Calculated properties

DFT (PBEsol) run on Pr2Fe2O3Se2 (space group I4/mmm), +1.5% biaxial strain in the (001) plane finished: spin polarisation near the Fermi level = 69.60 %, largest spin moment on one atom = 2.929 μB, energy relative to the unstrained cell = 2.761 meV/atom, mean in-plane stress, positive in tension = 2.261 GPa
r2SCAN meta-GGA run on CuGeF6 (space group No. 147) (remark: doubtful) finished: spin polarisation near the Fermi level = -37.76 %, largest spin moment on one atom = 1.011 μB, energy relative to the R-3 order = 191.7 meV/atom
r2SCAN meta-GGA run on CaNiO2 (space group No. 123) finished: spin polarisation near the Fermi level = -56.38 %
HLE17 run on FeWS2Se2 (space group No. 12), in the SnWS2Se2 lattice (remark: doubtful) finished: spin polarisation near the Fermi level = -32.57 %
r2SCAN meta-GGA run on Ca2TaTiO6 (space group No. 146), in the Ca2TaPbO6 lattice finished: spin polarisation near the Fermi level = 100 %, largest spin moment on one atom = 0.813 μB
rev-vdW-DF2 run on CoNiCl6 (space group No. 162), [0001] axis strained uniaxially by +1% finished: spin polarisation near the Fermi level = 98.33 %, largest spin moment on one atom = 0.741 μB, energy relative to the unstrained cell = 0.425 meV/atom, uniaxial stress, positive in tension = 0.896 GPa
DFT (PBEsol) run on In3TiSn2O6 (space group No. 15) (remark: doubtful) finished: spin polarisation near the Fermi level = 2.34 %, largest spin moment on one atom = 0.315 μB
rev-vdW-DF2 run on VSnTiS6 (space group Cm) finished: spin polarisation near the Fermi level = 36.50 %, largest spin moment on one atom = 0.643 μB
DFT (PBEsol) run on MoNi7 (space group No. 225) finished: spin polarisation near the Fermi level = -25.78 %, largest spin moment on one atom = 0.661 μB
DFT (PBEsol) run on KRuO3 (space group No. 11) (remark: doubtful: two programs disagree under PBEsol) finished: spin polarisation near the Fermi level = 21.70 %
WC run on Rb2VBr5 (space group No. 107), [001] axis strained uniaxially by -1.6% finished: spin polarisation near the Fermi level = 100 %, largest spin moment on one atom = 1.829 μB
DFT (PBEsol) run on CePd2Al3In5 (space group No. 8) finished: spin polarisation near the Fermi level = 53.24 %, largest spin moment on one atom = 0.857 μB
DFT (PBEsol) run on Ti2WPt3 (space group P3m1) finished: spin polarisation near the Fermi level = 0.15 %, largest spin moment on one atom = 0.214 μB
TM run on FeNi4In5 (space group No. 123) (remark: doubtful) finished: spin polarisation near the Fermi level = -21.00 %
SOGGA11 run on Mn2Ni3 (space group R-3m), -2.4% biaxial strain in the (10-10) plane finished: spin polarisation near the Fermi level = -21.73 %
r2SCAN meta-GGA run on TaNi7 (space group No. 225) (remark: doubtful) finished: spin polarisation near the Fermi level = -77.54 %, largest spin moment on one atom = 0.990 μB
DFT (PBEsol) run on MnCo (space group P4/mmm) (remark: not the ground state) finished: spin polarisation near the Fermi level = 27.53 %
DFT (PBEsol) run on Sc4ZrFe5 (space group No. 123), pressurized to 6 GPa (remark: doubtful) finished: spin polarisation near the Fermi level = -54.78 %
DFT-LDA run on FeCl2F6 (space group R-3) finished: spin polarisation near the Fermi level = 92.00 %, largest spin moment on one atom = 2.152 μB
OFR2 run on Y3TiCo8 (space group No. 160) (remark: doubtful) finished: spin polarisation near the Fermi level = -43.92 %, largest spin moment on one atom = 1.255 μB
rMS-RPBEl run on MnSiN2 (space group No. 194), in the MnCN2 lattice (remark: doubtful) finished: spin polarisation near the Fermi level = 25.31 %
MGGAC run on Rb2CuNiCl6 (space group No. 164), +1% (0001) biaxial strain finished: spin polarisation near the Fermi level = -100 %, largest spin moment on one atom = 1.650 μB
HSE06 hybrid DFT run on MnFe6Ge (space group P-6m2), +3.6% uniaxial strain along [11-20] finished: spin polarisation near the Fermi level = -32.07 %, largest spin moment on one atom = 3.760 μB
r2SCAN meta-GGA run on CoPt2Cu5 (space group No. 139) (remark: doubtful) finished: spin polarisation near the Fermi level = -11.34 %
mBEEF run on Ba2CoB2O6 (space group No. 166), +1.2% (0001) biaxial strain finished: spin polarisation near the Fermi level = -100 %, largest spin moment on one atom = 2.665 μB
r2SCAN meta-GGA run on Rb2AgRuF6 (space group Fm-3m) finished: spin polarisation near the Fermi level = -100 %, largest spin moment on one atom = 0.833 μB
DFT (PBEsol) run on Y2FeAu (space group P4/mmm) finished: spin polarisation near the Fermi level = -29.92 %, magnetocrystalline anisotropy per volume (positive for an easy axis) = -1.990 MJ/m³, orbital moment of the most magnetic element = 0.056 μB
rev-vdW-DF2 run on Hf2MoS6 (space group No. 148), pressurized to 2 GPa finished: spin polarisation near the Fermi level = 28.62 %, largest spin moment on one atom = 0.916 μB
r2SCAN meta-GGA run on VO2 (space group Cmcm), +0.75% biaxial strain in the (001) plane finished: spin polarisation near the Fermi level = 99.93 %, largest spin moment on one atom = 1.743 μB
HSE06 hybrid DFT run on Ru3CoAgAl4 (space group No. 42), +2.4% (001) biaxial strain finished: spin polarisation near the Fermi level = -17.72 %, largest spin moment on one atom = 2.364 μB
r2SCAN meta-GGA run on Ba2LuRuO6 (space group P4/mmm) (remark: doubtful) finished: spin polarisation near the Fermi level = 14.26 %
DFT (PBEsol) run on Cs2NaVI6 (space group P-3m1), +1.5% shear strain between [1-100] and [0001] finished: spin polarisation near the Fermi level = 100 %, largest spin moment on one atom = 1.930 μB, energy relative to the unstrained cell = 0.048 meV/atom, shear stress = 0.024 GPa